DFT results

Task: estimate the r2SCAN+D3(BJ)-ATM result for LaYPd2O5 (space group Pm).
Answer: volume per atom 13.2 Å3/atom

Task: estimate the MACE-MPA-0 (machine-learned potential) result for Ti5Pd (space group #65).
Answer: volume per atom 16.5 Å3/atom

Q: What does SevenNet-0 (machine-learned potential) give for HfPd6Zn (space group P4/mmm) (+1.5% biaxial strain in the (001) plane)?
A: The volume per atom is 15.9 Å3/atom.

Task: estimate the DFT-PBEsol result for Mg3PtPd2 (space group #123).
Answer: volume per atom 15.4 Å3/atom